Calculated properties

formula, space group, case, functional, result
ordered Sn0.125Si0.875, P-43m, -, r2SCAN meta-GGA, V/N 21.7 A^3/atom
GeSe, -, ultrathin sheet, DFT-LDA, lowest zone-centre optic mode frequency (negative when imaginary) 76.42 cm⁻¹
manganese tin sulfide Mn2SnS4, Cmmm, -, WC, magnetic moment per atom 0.00 μ_B/atom
yttrium magnesium zinc selenide Y4MgZnSe8, F-43m, at 2 GPa, GLLB-SC, effective mass of electrons 0.28 m_e